Crystal; Symmetry; System; Method; Result
Ca5Ag; P4/mmm, No. 123; -; HISS+SOC; DOS near EF (about ±0.2 eV) 0.820 states/eV per atom
Mo4P3As5; Cm, No. 8; -; DFT-HSE06; DOS near EF (about ±0.4 eV) 0.181 states/eV per atom
MoGa3; P4_2/mnm, No. 136; aluminum replacing gallium (3-fold site), 1 in 24; DFT-r2SCAN; substitution energy E_sub 0.05 eV
ZrNb2C3(010); Immm, No. 71; 6.8 Å film; DFT-HSE06; DOS near EF (about ±0.2 eV) 0.195 states/eV per atom